Computed values

r2SCAN meta-GGA gives zirconium (Cmcm) a bulk modulus B of 93 GPa. Experiment gives Zr (P63/mmc) a bulk modulus of 89 GPa. r2SCAN meta-GGA gives molybdenum sulfoselenide (P6̄m2) a bulk modulus B of 39 GPa. r2SCAN+rVV10 predicts that La₂Ru (I4/mmm) has a bulk modulus B of 43 GPa. DFT-LDA gives anti-CdI2-type Ti2O (P-3m1) a bulk modulus B of 211 GPa.